Computed values

Calculations on the K_i–Al_Si complex in quartz (silicon(IV) oxide) (P3221) (charge +1, spin 1/2, about C1 symmetry, nucleus: K with 8 O at 2.42 to 3.09 Å, part of the defect, 3.24 Å from the atom with the most spin) with hybrid DFT (HSE06) (remark: HSE06, which gave the structure, may spread the hole too far; the isotropic part lacks core polarization) yield a smallest-magnitude principal value of the ³⁹K hyperfine tensor of -0.14 MHz, an intermediate-magnitude principal value of the ³⁹K hyperfine tensor of -0.29 MHz and a ³⁹K hyperfine coupling, principal component largest in absolute value of -0.32 MHz.